[HSE06] zinc-blende beryllium telluride: theoretical band gap Eg = 2.67 eV; vs observed: band gap = 2.8 eV (indirect)
[PBEsol] InAlGa2N3As (space group Pm): electronic density of states near the Fermi level (within about 0.2 eV) = 0.085 states/eV per atom
[HSE06] A15 Fe (space group Pm-3n): electronic density of states near the Fermi level (within about 0.4 eV) = 0.429 states/eV per atom, spin polarization near the Fermi level = -47.99 %, largest local magnetic moment (spin contribution) = 3.164 μB; vs observed: Fe (γ (fcc)): ordered moment = 0.7 μB (for Fe, precipitates in fcc copper, 1.5-4.6 K, neutron diffraction)
[rev-vdW-DF2] cubic GaCu2Zr (space group Fm-3m): volume per atom = 14.9 Å3/atom